* AlB₂N₃(100) (Imm2), 8.2-Å-thick slab: LAK (remark: doubtful: it includes the strain energy of another functional's geometry) surface energy 1.75 J/m²